Calculated properties

When a Zn atom (bonded to 4 O; 3.46 Å from the defect) at an O vacancy (charge +2; the missing O was bonded to 1 In and 2 Ga; nearest metals Ga at 1.9 Å, Ga at 2.0 Å, In at 2.6 Å, In at 3.0 Å and Zn at 3.5 Å) in InGaZnO<sub>4</sub> in a low-density amorphous state at 5.24 g/cm³ is calculated with LAK on r2SCAN geometries (remark: such values missed their lab check; a learned potential made the glass), the ⁶⁷Zn quadrupole coupling constant (C_Q) is -42.2 MHz.